Computed values

## HF-exposed fluorinated α-Al2O3(0001) (starting surface 15.3 bridging F/nm², HF uptake 4.4 per nm²), lateral cell area of 1.37 nm²
HSE06//r2SCAN+rVV10 results
remark: a rebuilt layer, which a real surface needn't reach
modification-induced vacuum level shift, measured against the potential deep inside the slab: -0.33 eV

## fluorinated cubic bixbyite In2O3(111) (initial bridging F density 3.4 nm⁻²) at an adsorbed HF coverage of 3.4 nm⁻², lateral cell area of 1.78 nm²
RPBE//r2SCAN+rVV10 results
remark: a rebuilt layer, which a real surface needn't reach
modification-induced vacuum level shift, measured against the potential deep inside the slab: 0.19 eV

## germanium (100) surface, initially bare with p(2×2) buckled dimers, with 9.4 × 10¹⁴ O atoms/cm² adsorbed, lateral cell area of 1.28 nm²
rev-vdW-DF2//r2SCAN+rVV10 results
remark: a rebuilt layer, which a real surface needn't reach; r2SCAN+rVV10 missed its lab check on level shifts
modification-induced vacuum level shift, measured against the potential deep inside the slab: 0.64 eV

## hydroxylated monoclinic HfO2(001), with 7.6 bridging OH per nm², after replacing 3.8 OH per nm² by Cl, 1.05 nm² cell
r2SCAN+rVV10 results
modification-induced vacuum level shift, measured against the potential deep inside the slab: 0.85 eV

## Si(110), each top Si atom capped by one H, after adsorption of 0.8 HCl nm⁻², lateral cell area of 1.25 nm²
RPBE//r2SCAN+rVV10 results
remark: a rebuilt layer, which a real surface needn't reach; r2SCAN+rVV10 missed its lab check on level shifts
modification-induced vacuum level shift, measured against the potential deep inside the slab: 0.20 eV

## Si0.5Ge0.5(100)-(2×1), one H per dimer atom, with 3.3 HCl nm⁻² adsorbed, lateral cell area of 1.23 nm²
RPBE//r2SCAN+rVV10 results
remark: a rebuilt layer, which a real surface needn't reach; one random arrangement of the alloy; r2SCAN+rVV10 missed its lab check on level shifts
modification-induced vacuum level shift, measured against the potential deep inside the slab: 0.44 eV

## AlN(10-10), with one OH on each top Al and one H on each top N, after replacing 2.2 OH per nm² by Cl, lateral cell area of 0.93 nm²
RPBE//r2SCAN+rVV10 results
remark: the starting surface has a lower form
modification-induced vacuum level shift, measured against the potential deep inside the slab: 0.59 eV

## F-substituted β-Si3N4(0001) (rearranged, initially clean, 2.7 N replaced per nm², 3 F per replaced N), lateral cell area of 1.50 nm²
RPBE//r2SCAN+rVV10 results
remark: a rebuilt layer, which a real surface needn't reach; this coverage is unstable against its neighbours, or a lower structure was missed
modification-induced vacuum level shift, measured against the potential deep inside the slab: 0.81 eV